Calculated properties

amorphous InGaZnO4 of low density (4.75 g/cm³), O atom (bonded to 1 In and 2 Ga; 3.52 Å from the defect) at interstitial H (charge -1; as H on metal; nearest metals Ga at 1.5 Å and In at 3.3 Å) by r2SCAN (remark: not checked against measurements; a learned potential made the glass; usually not the lowest form at this charge; without the cell's charged background, about 0.2 eV higher per unit of positive charge; with the core hole its sign may differ) -> O 1s binding energy shift without final-state effects, relative to the O average in the defect-free film 0.25 eV, initial-state contribution to the O 1s binding energy shift, referenced to the same atom with no defect present 0.07 eV